rev-vdW-DF2 predicts that CH<sub>3</sub>F/HfSi(210) (Si termination, lattice parameters b < c < a) (remark: this method missed its lab check on binding energies) has a harmonic free energy of adsorption at 10 Pa (200 °C) of 0.47 eV, a harmonic free energy of adsorption at 10 Pa (300 °C) of 0.69 eV and a harmonic free energy of adsorption at 10 Pa (400 °C) of 0.89 eV.